DFT results

Within ωB97X-D3(BJ), gaseous Sc(tBu)Cl2 (name: (tert-butyl)dichloroscandium) is found to have a Sc-C distance (center to ligand) of 2.108 Å, a Sc-Cl distance (center to ligand) of 2.312 Å, a C-Sc-Cl angle of 115 degrees and a Cl-Sc-Cl angle of 129 degrees.